Task: estimate the DFT (r2SCAN) result for ruthenium at a Σ3 (112)[1$\bar{1}$0] symmetrical tilt grain boundary in face-centered cubic copper (with 1.6 solute atoms per square nanometre) (remark: this method missed its lab check).
Answer: segregation energy from its most stable site in bulk Cu (negative if bound) (most stable site) -0.08 eV